DFT results

| Crystal | Space group | Method | Magnetic moment per atom [μB per atom] |
|---|---|---|---|
| nickel platinum silicide NiPtSi | P-62m, no. 189 | r2SCAN | 0.0 |
| β-NaFeO2-type magnesium tin nitride | - | r2SCAN | 0.0 |